## Rh at the Σ11 (332)[1-10] STGB in bcc Mo, solute swapped for a Mo atom 2.5 Å from the plane of the boundary, one per 0.93 nm² of boundary area
r2SCAN results
remark: this method missed its lab check
segregation energy from a substitutional site in bulk Mo (negative if bound): -0.79 eV